Simulation summary

HfVC (space group Pnma, orthorhombic)
functional: MACE-MPA-0 (machine-learned potential)
formation energy: -0.5 eV per atom

CuPt-ordered InGaAs2 (space group R3m, rhombohedral)
functional: DFT (LDA)
formation energy: -0.2 eV per atom

Al2AsSb (space group Cm, monoclinic)
functional: PET-OMat-S (machine-learned potential)
formation energy: 0.0 eV per atom

SnGeO2 (space group P4/nmm)
functional: DFT (LDA)
formation energy: -1.4 eV per atom

Mo4S3Se3Te2 (space group Pm, monoclinic)
functional: PBE+D3(BJ)
formation energy: -0.7 eV per atom

Bi2Pb2O7 (space group Fd-3m, cubic)
functional: SCAN
remark: doubtful: it includes the strain energy of another functional's geometry
formation energy: -1.0 eV per atom

HfZr4O10 (space group I4/mmm)
functional: MACE-MPA-0 (machine-learned potential)
formation energy: -3.5 eV per atom

Fe4GaAlB4 (space group Cmmm, orthorhombic)
functional: MACE-MPA-0 (machine-learned potential)
formation energy: -0.3 eV per atom

Zn2Pb2As3P (space group R3m)
functional: PW91
remark: doubtful: it includes the strain energy of another functional's geometry
formation energy: 0.0 eV per atom

Ru3NiSi4 (space group Pm)
functional: revPBE
formation energy: -0.5 eV per atom

PbCaFeBiO6 (space group F-43m, cubic)
functional: DFT-PBEsol
formation energy: -1.4 eV per atom

ScAlN2 (space group P-3m1, trigonal)
functional: MACE-MPA-0 (machine-learned potential)
formation energy: -1.5 eV per atom